{"compound": "W(110) with a (2×1) overlayer of 0.5 ML O in threefold hollow sites", "system": "reaction [C6H6N]* + HfCl4 → Cl* + [C6H6N]HfCl3* at a full inhibitor layer of aniline (bound by aniline → C6H6N* + ½ H2; 3.5 per nm²), less one molecule per cell,, 1.70 nm² supercell", "method": "optB88-vdW//r2SCAN+rVV10", "remark": "not checked against measurements; other bonds change too", "E(adsorbed products) − E(separated reactants) [eV]": -1.61, "ΔE_rxn (separated reactants → separated products) [eV]": 0.83}